Ti3MnGa2C2 (space group P3m1, no. 156) | DFT (r2SCAN) | formation energy per atom -0.65 eV atom⁻¹
Mg2FePd9 (space group P4/mmm, no. 123) | DFT (r2SCAN) | formation energy per atom -0.36 eV atom⁻¹
ZrTa2Nb3 (space group P4/mmm, no. 123) | DFT (r2SCAN) | formation energy per atom 0.05 eV atom⁻¹
BaZnSb2 (space group I4/mmm) | r2SCAN+rVV10 | formation energy per atom -0.75 eV atom⁻¹
Zr6Co5Ni (space group Immm, no. 71) | DFT (r2SCAN) | formation energy per atom -0.31 eV atom⁻¹
Na3Ba2USe6 (space group C2/m, no. 12) | r2SCAN+rVV10 | formation energy per atom -1.72 eV atom⁻¹
Ba17Sr12 (space group R3m, no. 160) | DFT (r2SCAN) | formation energy per atom 0.01 eV atom⁻¹
MgTiPtCu (space group F-43m, no. 216) | DFT (r2SCAN) | formation energy per atom -0.56 eV atom⁻¹
Co2NiAl4 (space group R-3m) | DFT (r2SCAN) | formation energy per atom -0.47 eV atom⁻¹
K2BO3 (space group P63/mmc) | DFT (r2SCAN) | formation energy per atom -2.01 eV atom⁻¹
La4GeAsS2 (space group P2/m, no. 10) | r2SCAN+rVV10 | formation energy per atom -1.96 eV atom⁻¹
RuIrTe4 (space group P21/c) | DFT (r2SCAN) | formation energy per atom -0.32 eV atom⁻¹
Rb2KGaCl6 (space group P-3m1, no. 164) | r2SCAN+rVV10 | formation energy per atom -1.94 eV atom⁻¹
K3Mg2PuCl9 (space group C2/m, no. 12) | r2SCAN+rVV10 | formation energy per atom -2.22 eV atom⁻¹
Zr2Ir2Au (space group P4/mbm, no. 127) | DFT (r2SCAN) | formation energy per atom -0.78 eV atom⁻¹
NbGaSb (space group P4/nmm) | DFT (r2SCAN) | formation energy per atom -0.31 eV atom⁻¹
Y2AgCuO4 (space group P-6m2, no. 187) | DFT (r2SCAN) | formation energy per atom -2.54 eV atom⁻¹
ErCo5P3 (space group Pnma, no. 62) | DFT (r2SCAN) | formation energy per atom -0.79 eV atom⁻¹
Pt5Ag4 (space group I4/mmm, no. 139) | DFT (r2SCAN) | formation energy per atom 0.00 eV atom⁻¹
K2Na3OsO6 (space group C2/m, no. 12) | DFT (r2SCAN) | formation energy per atom -1.54 eV atom⁻¹
Cs2NbOCl5 (space group I4mm, no. 107) | r2SCAN+rVV10 | formation energy per atom -2.21 eV atom⁻¹
TaNiIrZn (space group F-43m, no. 216) | DFT (r2SCAN) | formation energy per atom -0.42 eV atom⁻¹
Na3EuF7 (space group Cm, no. 8) | DFT (r2SCAN) | formation energy per atom -3.05 eV atom⁻¹
Sr2Pt3Si5 (space group Ibam, no. 72) | DFT (r2SCAN) | formation energy per atom -0.85 eV atom⁻¹